PBEsol (partly with r2SCAN force constants) + T-matrix and Boltzmann transport gives La on Si's site in 3C-SiC (F-43m) (neutral, 1 unpaired electron) (remark: the same calculation in r2SCAN missed its lab check; leaves out scattering by the defect's spin or reorientation; may not be converged in the phonon mesh; from a small supercell, whose images affect the defect strongly; sensitive to a small gap between the defect's levels) a defect concentration for a 10% reduction in lattice thermal conductivity at 300 K of 6.4e+17 cm^-3 and a defect concentration for a 50% reduction in lattice thermal conductivity at 300 K of 2.2e+19 cm^-3.